DFT results

the reaction Ru(dmbd)(CO)* → Ru(CO)* + dmbd* on Ru(10-11) (dmbd: 2,3-dimethylbutadiene) was studied in optB88-vdW//rev-vdW-DF2 (remark: this method puts whole depositions too far uphill), where its reaction energy at infinite separation of the adsorbed species equals -0.08 eV.